- La<sub>2</sub>O<sub>3</sub> (lanthanum oxide) (P-3m1), A-type structure, in shear on (10-11) along [-12-10], other stresses relaxed: r²SCAN (remark: the indices depend on the axes' setting, which may be turned 180° about c from the usual one) length of the most stretched La–O bond at 0% shear strain 2.726 Å, length of the most stretched La–O bond at 1.4% shear strain 2.756 Å, length of the most stretched La–O bond at 3.5% shear strain 2.801 Å, length of the most stretched La–O bond at 7% shear strain 2.884 Å, length of the most stretched La–O bond at 10.5% shear strain 2.975 Å, length of the most stretched La–O bond at 14% shear strain 3.073 Å